First-principles data

AM05 predicts that Pt4Pd3In (#139) has a density of electronic states g(E) within roughly 0.2 eV on either side of the Fermi level of 1.266 states/eV per atom. HSE06 hybrid DFT predicts that MgSn2S2Se (#71) has a formation energy from the elements of -0.68 eV/atom. DFT (PBEsol) predicts that Cs2PoI6 (#87) (ε_biax = +4.5% in the (001) plane) has a mean electronic dielectric constant ε∞ of 5.294, a zero-frequency electronic refractive index (directional average) of 2.301 and a birefringence n∥ − n⊥ relative to the optic axis of 0.029. RPA@r2SCAN gives VIrRh2 (#123) an alloy formation enthalpy from the Pm-3m parent compounds VIr3 and VRh3 of 5.159 meV/atom. optB88-vdW gives Cd2YSnN (#123) a density of electronic states g(E) within roughly 0.2 eV on either side of the Fermi level of 0.251 states/eV per atom. HSE06 hybrid DFT gives Ba2Sc2Ag2Te5Se (Amm2) a computed energy gap of 1.15 eV. r2SCAN+D4 predicts that RbAgGaF5 (Pmmm) has a V/N of 16.3 Å^3/atom. MACE-MPA-0 (machine-learned potential) gives TaNbCo6Al4 (#139) (ε_biax = -0.75% in the (001) plane) (remark: without LO-TO splitting) a maximum zone-center phonon frequency (no LO-TO splitting) of 374 cm^-1.